Computed values

| crystal | system | theory | remark | sum of net atomic Bader charges over the adsorbate [e] | adsorption-induced work function change [eV] | highest adsorbate normal-mode frequency (harmonic approximation) [1/cm] |
|---|---|---|---|---|---|---|
| AlH(CH3) adsorbed on the CO-precovered Al-terminated RuAl(100) surface (11.2 CO/nm²) | supercell area of 1.07 nm² | rev-vdW-DF2 | the layer rearranges into a higher form than its reference, and a lower one may exist; an adsorbed state may be short-lived | 0.95 | -0.08 | 3080 |
| SiH3SiH2SiH2 on NiSi(111) with mixed Ni/Si termination and an iPr-amd precoverage of 1.3 per nm² | 1.54 nm² cell, iPr-amd: N,N'-diisopropylacetamidinate | rev-vdW-DF2 | - | -0.15 | 0.08 | 2166 |
| H* on Mo(321) with 2.7 pre-adsorbed CH2CHCH2* per nm² | supercell area of 1.11 nm² | rev-vdW-DF2 | - | -0.45 | 0.01 | 1191 |
| Ru(tmm)(CO)3 adsorbed on Ru(0001) precovered with 7.5 CO per nm² | 1.59 nm² cell, tmm: trimethylenemethane | rev-vdW-DF2 | - | -0.63 | -0.41 | 3154 |
| ScCp3 adsorbed on Al/Sc-terminated Al3Sc(111) precovered with 3.4 C2H5 per nm² | 2.03 nm² cell | rev-vdW-DF2 | the layer rearranges into a higher form than its reference, and a lower one may exist | -0.29 | -0.37 | 3158 |
| atomic Cl adsorbed on Si-terminated PtSi(011) (axes b < a < c) precovered with 5.1 Cl per nm² | 1.58 nm² cell | rev-vdW-DF2 | the surface itself rearranges; the layer rearranges into a higher form than its reference, and a lower one may exist | -0.71 | 0.02 | 341 |
| NH2NH adsorbed on Ir(211) precovered with 12.8 F per nm² | 1.09 nm² cell | rev-vdW-DF2 | - | 0.71 | -0.58 | 3387 |
| TiF4 adsorbed on Si-terminated C54-TiSi2(111) precovered with 3.7 N(CH3)2 per nm² | 1.36 nm² cell | rev-vdW-DF2 | - | -0.24 | 0.64 | 735 |
| MoCl5 adsorbed on (112)-oriented, Si-terminated tetragonal MoSi2 after prior adsorption of 4.8 Cl atoms/nm² | supercell area of 1.24 nm² | rev-vdW-DF2 | the surface itself rearranges; the layer rearranges into a higher form than its reference, and a lower one may exist; it may split as it lands | -1.31 | 0.20 | 352 |